First-principles data

LAK on r²SCAN geometries run on amorphous InGaZnO4 with a low mass density of 5.53 g cm⁻³, O atom (bonded to 2 Ga and 1 Zn; 2.85 Å from the defect) at an O vacancy holding one H (charge +1; as H on metal; the missing O was bonded to 1 In, 2 Ga and 1 Zn; nearest metals Ga at 1.7 Å, In at 2.5 Å, Ga at 2.6 Å, Zn at 2.7 Å and Ga at 3.4 Å) (remark: such values missed their lab check; a learned potential made the glass) finished: quadrupole coupling C_Q of ¹⁷O = 4.89 MHz